SiO2(101) (α-cristobalite, single SiOH: 4.9 nm⁻²), adsorbed product of the step O-SiH2(NEt2)* + NH3 → O-SiH2(NH2)* + HNEt2 (earlier: SiH2(NEt2)2 binds at O-H and loses NEt2 as HNEt2), coverage 0.61 per nm² by r2SCAN on r2SCAN+rVV10 geometries (remark: the product may have lower forms) → vacuum level (VL) shift due to the adsorbate, referenced to the adsorbate-free surface -0.37 eV
bare α-Al2O3 (0001) substrate, reacted SiHCl3 (split into Cl2HSi (on Al and O) and Cl (on Al)), coverage 0.73 per nm² by r2SCAN on r2SCAN+rVV10 geometries (remark: other products may be lower) → vacuum level (VL) shift due to the adsorbate, referenced to the adsorbate-free surface 0.27 eV
Si(110), with one H on each top Si atom, reacted CF2 (turned into CHF2 (with H from the slab, on Si)), coverage 0.80 per nm² by r2SCAN on r2SCAN+rVV10 geometries (remark: other products may be lower) → vacuum level (VL) shift due to the adsorbate, referenced to the adsorbate-free surface 0.34 eV
hydroxylated monoclinic HfO2(-111), with 2.3 terminal OH, 2.3 bridging OH and 2.3 H2O per nm², reacted HCOOH (split into CHO2 (on Hf) and H (on O)), coverage 0.76 per nm² by r2SCAN on r2SCAN+rVV10 geometries (remark: other products may be lower) → vacuum level (VL) shift due to the adsorbate, referenced to the adsorbate-free surface -0.01 eV